a free-standing (001) film of 6 cation layers cut from polar orthorhombic (Pca21) HfO2, polar axis c, 1×2 cell, with 2 × (OH⁻ added on the positive face and H⁺ added on the negative face), doped with 1 Ce for Hf per 52 Å² cell, dopants in the outermost cation layer at the polarization's positive face by PBEsol on r2SCAN+rVV10 geometries (remark: not checked against measurements) => solution energy (taking up fluorite CeO2 and giving off monoclinic HfO2) -0.294 eV per Ce